Computed values

| Compound | System | Method | Remark | log10 of the net rate per site in s⁻¹ at 150 °C, ignoring competing reactions | log10 of the net rate per site in s⁻¹ at 250 °C, ignoring competing reactions | log10 of the net rate per site in s⁻¹ at 350 °C, ignoring competing reactions | log10 of the net rate per site in s⁻¹ at 450 °C, ignoring competing reactions |
|---|---|---|---|---|---|---|---|
| bare Ru(0001) slab | reaction Hf(OiPr)4 → Hf(OiPr)3* + OiPr* (Hf(OiPr)4 = tetraisopropoxohafnium), A = 1.57 nm², P = 10 Pa | transition-state theory on optB88-vdW//r2SCAN+rVV10 | r2SCAN+rVV10 missed its lab check on sticking probabilities; the product can fall back, so it assumes a further step that takes 1 s; the saddle may be that of another motion | 0.1 | 0.4 | 0.5 | 0.6 |